Computed values

Q: What does hybrid DFT (HSE06) give for the (001) surface of orthorhombic ZrRh8Sb2 in Immm, #71 (6.1 Å film) (remark: doubtful: it includes the strain energy of another functional's geometry)?
A: The surface energy is 1.89 J/m².

Q: What does DFT (PBEsol) give for a neutral F interstitial in AuAsO3 in C2/m (30-atom cell)?
A: The calculated gap between filled and empty levels is 0.000 eV.

Q: What does hybrid DFT (HSE06) give for triclinic Ni2AlSiGe2 in P1, #1?
A: The formation energy is -0.36 eV per atom.

Task: estimate the DFT (PBEsol) result for neutral antisite Ca on the Pd sublattice (site 3 of 4) in tetragonal Ca2Pd7GaP3 in I-4m2, #119 (26-atom cell, from the pure elements).
Answer: formation energy 0.66 eV

Task: estimate the BEEF-vdW result for Hg substituting for Zn in Hf4ZnGaN2 in P-6m2 (1 in 4).
Answer: density of states within about 0.4 eV of the Fermi level 0.329 states/eV per atom

Q: What does DFT (r2SCAN) give for the (110) surface of tetragonal Ti5CN4 in I4/mmm, #139 (8.4 Å film)?
A: The density of states within about 0.2 eV of the Fermi level is 0.389 states/eV per atom.

Task: estimate the SevenNet-l3i5 (machine-learned potential) result for La6ZnIn in I4/mmm (remark: doubtful: it relaxed to a cell whose proportions differ from the given one's by over 8%).
Answer: elastic constant C44 7.57 GPa, Poisson's ratio (Hill average) 0.408, longitudinal speed of sound in a polycrystal 2.703 km/s, transverse speed of sound in a polycrystal 1.067 km/s and elastic Debye temperature 111.6 K

Task: estimate the DFT (r2SCAN) result for the (100) surface of tetragonal BiTeS2O in P4/nmm, #129 (11.8 Å film).
Answer: work function 4.87 eV

Q: What does optB88-vdW give for a (11-20)-cut slab of MgSc2Au4In (about 12 Å thick ({110} on the underlying cubic axes))?
A: The work function is 4.30 eV.

Task: estimate the hybrid DFT (HSE06) result for O at the F position (1-fold site) in orthorhombic PdF4 in Fdd2, #43 (3.12% O) (remark: doubtful).
Answer: calculated widest gap near the Fermi level 2.241 eV, calculated gap between filled and empty levels 2.241 eV, net spin moment of the cell 1 μB and largest spin moment on one atom 0.886 μB

Task: estimate the DFT (r2SCAN) result for trigonal K2PbSnAs2 in P3m1, #156.
Answer: formation energy -0.49 eV per atom

Task: estimate the r2SCAN+D3(BJ) result for In2SeS4 in C2/m.
Answer: hole mass (harmonic mean over directions) 1.130 m_e

Task: estimate the r2SCAN+rVV10 result for Mn substituting for Zn (6-fold site) in Zn2Mo3O8 in P63mc (1 in 4) (remark: doubtful: this method may have relaxed the cell to another structure than the given one).
Answer: substitution energy -0.98 eV

Task: estimate the hybrid DFT (HSE06) result for the (110) surface of tetragonal ordered Sr0.8Ca0.2O in I4/m, #87 (5.6 Å film).
Answer: ionization energy 4.08 eV

Q: What does MGGAC give for the neutral La vacancy (next to 3 As, 2 Bi and 1 Sb) in monoclinic La4As2SbBi in P2/m, #10 (32-atom cell)?
A: The density of states within about 0.4 eV of the Fermi level is 0.313 states/eV per atom.

Task: estimate the hybrid DFT (HSE06) result for the neutral S vacancy (next to 1 Be, 2 Hg and 1 Zn) in monoclinic ordered BeHg0.5Zn0.5S2 in Cm, #8 (32-atom cell).
Answer: mean outward shift of the defect site's first shell of neighbours -0.291 Å and largest shift of a host atom 0.735 Å

Q: What does DFT (r2SCAN) give for tetragonal ordered Hf0.5Ti0.5NbGe in I4mm, #107?
A: The calculated band gap is 0.00 eV.

Task: estimate the DFT (r2SCAN) result for tetragonal CaMgIn in P4/nmm, #129.
Answer: lattice constant a 4.497 Å, lattice constant c 8.270 Å, density 3.558 g/cm³, mean distance to the nearest neighbour 3.113 Å and shortest distance between two atoms 3.025 Å

Q: What does hybrid DFT (HSE06) give for the (10-10) surface of hexagonal Ti6CuGa2 in P-62m, #189 (18.8 Å film)?
A: The density of states within about 0.2 eV of the Fermi level is 0.725 states/eV per atom.

Q: What does DFT (r2SCAN) give for the (100) surface of Nb2CN in Imm2 (6.0 Å film)?
A: The surface energy is 2.85 J/m².

Q: What does PET-OMat-S (machine-learned potential) give for tetragonal TaV7Cr2Mn2 in I4mm, #107?
A: The volume is 13.0 Å³ per atom.

Task: estimate the DFT (PBEsol) result for orthorhombic CoPTe in Pbca, #61.
Answer: formation energy -0.42 eV per atom

Task: estimate the hybrid DFT (HSE06) result for Co at the Pd position (site 3 of 4) in trigonal Pt4Pd7Ni in P-3m1, #164 (14.3% Co).
Answer: density of states within about 0.4 eV of the Fermi level 0.628 states/eV per atom, spin polarisation near the Fermi level -52.54 %, net spin moment of the cell 7.095 μB and largest spin moment on one atom 2.238 μB

Task: estimate the PET-OMAD-S (machine-learned potential) result for neutral antisite Mo on the Ta sublattice in hexagonal Ta2MoN3 in P-6m2, #187 (24-atom cell, from the pure elements).
Answer: formation energy 1.38 eV

Q: What does DFT (r2SCAN) give for the (0001) surface of rhombohedral Sr4HgPb2 in R-3m, #166 (9.2 Å film)?
A: The ionization energy is 2.63 eV.

Task: estimate the DFT (PBEsol) result for orthorhombic ordered Cs0.5Li0.5AgBr2 in I222, #23.
Answer: mean electronic relative permittivity 3.645 and long-wavelength refractive index (mean over directions) 1.909

Q: What does rev-vdW-DF2 give for the (101) surface of tetragonal Rh3Si in I4/mcm, #140 (6.5 Å film)?
A: The work function is 5.24 eV.

Task: estimate the DFT (PBEsol) result for monoclinic Mo3Al8 in C2/m, #12 (remark: doubtful: the average over energy may be far from the value at the Fermi level itself, and can even change the other way).
Answer: density of states within about 0.4 eV of the Fermi level 0.198 states/eV per atom

Task: estimate the DFT (PBEsol) result for tetragonal Sc5RhAg4 in P4/mmm, #123.
Answer: calculated band gap 0.00 eV

Task: estimate the PET-OMat-S (machine-learned potential) result for tetragonal SrCu2SiS4 in I-42m, #121.
Answer: volume 20.1 Å³ per atom

Task: estimate the optPBE-vdW result for perovskite LaLuO3.
Answer: calculated widest gap near the Fermi level 4.191 eV and calculated gap between filled and empty levels 4.191 eV
In the lab, it shows an optical gap of 5.6 eV (perovskite).

Task: estimate the BEEF-vdW result for the neutral As vacancy (site 2 of 3) in tetragonal Sr2Cu3NiAs4 in P-4m2, #115 (30-atom cell).
Answer: density of states within about 0.4 eV of the Fermi level 0.482 states/eV per atom